Computed values

Ni2CuSn [Fm-3m], +0.75% uniaxial strain along [001] / DFT (PBEsol) / density of states N(E) averaged over approximately EF ± 0.2 eV: 0.537 states/eV per atom / Fermi velocity averaged over the Fermi surface: 6.232 10⁵ m/s / strain energy: 0.027 meV/atom / σ (uniaxial, tension positive): 0.036 GPa
Ba₃Mg₃In₂Ga [P6̄2m, no. 189] / TM / density of states N(E) averaged over approximately EF ± 0.2 eV: 0.949 states/eV per atom
Ag₂S₃ [R3̄m, no. 166], at a pressure of 7.5 GPa / r2SCAN+D4 / density of states N(E) averaged over approximately EF ± 0.2 eV: 0.391 states/eV per atom
TaSiP [P4/nmm, no. 129] / DFT (PBEsol) / density of states N(E) averaged over approximately EF ± 0.2 eV: 0.245 states/eV per atom / isotropic shear modulus μ (Hill approximation): 112.6 GPa / VRH Young's modulus: 282.3 GPa / second-order elastic constant C11: 330.0 GPa / second-order elastic constant C12: 121.3 GPa / second-order elastic constant C13: 96.64 GPa